Computed values

Mg$_{2}$HgS$_{3}$ (Fdd2, #43); evGW0 from r2SCAN; E$_{g}$^dir (evGW₀): 3.47 eV
delafossite CuCoO$_{2}$; r²SCAN; theoretical density: 6.56 g/cm^3; energy relative to competing phases: -57 meV/atom; cohesive energy: 4.69 eV/atom
YFe$_{4}$Al$_{8}$ (I4/mmm, #139); r²SCAN; net magnetization: 0.54 μB/atom
Cu2ZnSiTe2Se2 (P1); HSE06; calculated E$_{g}$: 1.72 eV
T′-Pr$_{2}$CuO$_{4}$; Boltzmann equation in r2SCAN+U (remark: without scattering by spins); κ$_{L}$,max/κ$_{L}$,min at 300 K from the r²SCAN+U phonon BTE: 2.04; r2SCAN+U BTE phonon thermal conductivity κ$_{ph}$ in the direction of poorest heat conduction at 300 K: 4.37 W/(m·K); r2SCAN+U BTE lattice thermal conductivity κ$_{lat}$ at 300 K, averaged over x, y and z: 7.40 W/(m·K); average lattice thermal conductivity at 300 K for a grain size of 50 nm (r2SCAN+U): 4.8 W/(m·K)
calcite-type AlBO$_{3}$; DD-r2SCANH; minimum direct energy gap less the fundamental gap with the dielectric-dependent hybrid DD-r²SCANH: 0.11 eV
AgZnGaSe$_{3}$ (Cm, #8); r²SCAN; net magnetization: 0.00 μB/atom
In$_{2}$Sb$_{2}$Te$_{5}$(0001) slab (P-3m1, #164); r2SCAN+rVV10; specific surface energy: 0.16 J m⁻²
Gd3AlO6 (Cmc21); HSE06; ω$_{max}$(Γ) in HSE06 without LO-TO splitting: 746 1/cm
BaRh2Si9 (C2/c); r²SCAN; net magnetization: 0.00 μB/atom
Hf$_{6}$Rh$_{7}$Ga$_{16}$(111) slab (Fm-3m, #225); r²SCAN; specific surface energy: 1.56 J m⁻²
LaHgSn$_{2}$(111) slab (P4/mmm, #123); r²SCAN; WF: 3.73 eV
Sc$_{2}$GeTe$_{4}$ (C2/m, #12), temperature: 300, mass of: Ge, mass: 207.2; Boltzmann equation in r2SCAN+rVV10, with Ge's mass set to 207.2; r2SCAN Boltzmann-transport lattice thermal conductivity κ$_{lat}$ at 300 K, averaged over x, y and z, with the mass of one element artificially changed: 0.88 W/(m·K); lattice thermal conductivity along the most conductive direction at 300 K (BTE, r2SCAN, atomic mass of one element changed): 1.01 W/(m·K); κ$_{lat}$ along the lowest-conductivity axis (T = 300 K, BTE, r²SCAN, mass of one atomic species changed): 0.77 W/(m·K); r2SCAN-BTE phonon thermal conductivity anisotropy factor (highest/lowest direction) at 300 K after changing the atomic mass of one element: 1.30; isotopically pure average lattice thermal conductivity at 300 K (r2SCAN, BTE, one element's mass changed): 0.88 W/(m·K); mean fractional linewidth ⟨Γ/ω⟩ at T = 300 K from the phonon BTE (r2SCAN, one element assigned a different mass): 4.87 %
NiGaAlO$_{4}$ (Imma, #74); r²SCAN; theoretical density: 5.40 g/cm^3; energy relative to competing phases: -11 meV/atom; cohesive energy: 5.49 eV/atom
η2-CuAl(10-1) slab; r²SCAN; specific surface energy: 1.45 J m⁻²
V$_{2}$AlB$_{6}$ (P6/mmm, #191); r²SCAN; atomic volume: 8.0 Å3/atom